Simulation summary

With r²SCAN, we obtain for hexagonal Pd₆Ge₂Si (P-62m) (fixed Ni₆Ge₂Si cell) an electronic DOS in a window of about ±0.2 eV centered on the Fermi energy of 0.179 states/eV per atom.
Calculations on orthorhombic TaNi₃ (Pmmn) with PBEsol+SOC yield an electronic DOS in a window of about ±0.2 eV centered on the Fermi energy of 0.619 states/eV per atom.
Calculations on orthorhombic Ca₂Al₃ (Immm) with SOGGA yield an electronic DOS in a window of about ±0.2 eV centered on the Fermi energy of 0.633 states/eV per atom.
Calculations on hexagonal HfPdGa (P-6m2) with r2SCAN+SOC yield an electronic DOS in a window of about ±0.2 eV centered on the Fermi energy of 0.671 states/eV per atom.
With r²SCAN, we obtain for rhombohedral TiMo₂Si₂C₅ (R3m) (under biaxial strain of +2% in the (0001) plane, other dimensions fixed) an electronic DOS in a window of about ±0.2 eV centered on the Fermi energy of 0.409 states/eV per atom, an E_strain of 13.57 meV/atom and a mean in-plane stress σ∥ (positive = tensile) of 8.847 GPa.
Calculations on tetragonal V₃Cu₂ (I4/mmm) (pressurized to 9 GPa) with HISS yield an electronic DOS in a window of about ±0.2 eV centered on the Fermi energy of 0.464 states/eV per atom.
With r2SCAN+SOC, we obtain for cubic Mo₃As (Pm-3n) (fixed Nb₃As cell) (remark: doubtful) an electronic DOS in a window of about ±0.2 eV centered on the Fermi energy of 0.756 states/eV per atom.
Calculations on tetragonal V₂Mn (I4/mmm) (biaxial ε∥ = -1%, (110) plane) with HSE yield an electronic DOS in a window of about ±0.2 eV centered on the Fermi energy of 0.367 states/eV per atom, a mean magnitude of the group velocity on the Fermi surface of 5.852 10⁵ m/s, an E_strain of 3.224 meV/atom and a mean in-plane stress σ∥ (positive = tensile) of -4.349 GPa.